ScNbO4 (P21/c); r2SCAN meta-GGA; hole mass (harmonic mean over directions) 2.800 m_e; highest zone-centre vibration of the computed cell 834.9 cm⁻¹
trigonal magnesium zinc sulfide (MgZn₂S₃) (P3m1, No. 156); PET-OMAD-S (machine-learned potential) (remark: without LO-TO splitting); highest zone-center phonon 407 cm⁻¹